DFT results

Ta3ReS6Se2 [Cm], Sb substituting for Se, 1 in 4
functional: vdW-DF-cx
remark: doubtful: it includes the strain energy of another functional's geometry
substitution energy: 1.82 eV

Y₄AsSe₃ [I4/mmm, #139], La-on-Y substitution (La_Y) (next to 2 As and 4 Se), 1 in 16
functional: TM
remark: doubtful: it includes the strain energy of another functional's geometry
substitution energy: -0.08 eV

HfTa₂Nb₂C₅ [R-3m, #166], W-on-Ta substitution (W_Ta), 1 in 8
functional: mBEEF
remark: doubtful: it includes the strain energy of another functional's geometry
substitution energy: 1.82 eV

ordered W₀.₃₇₅Mo₀.₆₂₅ [Im-3m, #229], Fe-on-Mo substitution (Fe_Mo) (next to 8 Mo), 1 in 20
functional: r²SCAN
substitution energy: 0.65 eV

pentaniobium trisilicide [Fmmm, #69], Ti-on-Si substitution (Ti_Si) (10-fold site), 1 in 12
functional: HSE
substitution energy: 3.05 eV

Cs₂Ni₃S₄ [P6₃/mmc, #194], Bi-on-Ni substitution (Bi_Ni), 1 in 12
functional: MS0
remark: doubtful: it includes the strain energy of another functional's geometry
substitution energy: 2.31 eV

La₅Ag₂Sb [I4/mcm, #140], Li-on-Ag substitution (Li_Ag), 1 in 8
functional: HSE
substitution energy: 0.75 eV

gittinsite (CaZrSi₂O₇), Ge-on-Si substitution (Ge_Si), 1 in 6
functional: SevenNet-l3i5 (machine-learned potential)
substitution energy: 3.45 eV

Au8Ag3Al2 [Cmmm], Si substituting for Al, 1 in 4
functional: GGA-PBEsol
substitution energy: 0.89 eV

Hf₂S₂SeTe [Pm, #6], In-on-Hf substitution (In_Hf) (next to 2 S, 2 Se and 2 Te), 1 in 8
functional: LDA
remark: doubtful: it includes the strain energy of another functional's geometry
substitution energy: 3.31 eV

Sc₂Ir₂O₇ [Fd-3m, #227], Cr-on-Ir substitution (Cr_Ir), 1 in 8
functional: GGA-PBEsol
remark: doubtful
substitution energy: -3.34 eV

SrBi₂O₄ [C2/m, #12], Pd-on-Bi substitution (Pd_Bi) (site 2 of 2), 1 in 8
functional: r²SCAN+rVV10
substitution energy: 2.82 eV

germanium carbide [P3m1, #156], Ga-on-Ge substitution (Ga_Ge) (site 5 of 5), 1 in 15
functional: r²SCAN
substitution energy: 0.89 eV

SrAuCuSi₂ [I-4m2, #119], Ni-on-Cu substitution (Ni_Cu), 1 in 5
functional: PET-OMat-S (machine-learned potential)
substitution energy: -0.30 eV

Si₄C [I4₁/amd, #141], P-on-Si substitution (P_Si) (next to 2 C), 1 in 40
functional: GGA-PBEsol
substitution energy: 0.58 eV

KNaCu2Te2 [P-3m1], Bi substituting for Te, 1 in 8
functional: r²SCAN
substitution energy: 1.81 eV